Simulation summary

DFT-r2SCAN run on AsSc₅Se₅ (space group C2/m, monoclinic) finished: mean atomic volume = 21.9 Å3/atom
PET-OMAD-S (machine-learned potential) run on As₅BiY₆ (space group C2/m, monoclinic) finished: mean atomic volume = 24.8 Å3/atom
DFT-r2SCAN run on Cd2Hg3S3Se2 (space group Imm2) finished: mean atomic volume = 27.1 Å3/atom
PET-MAD-S 1.6 (machine-learned potential) run on Bi6SbAs3Se4 (space group P1) finished: mean atomic volume = 30.2 Å3/atom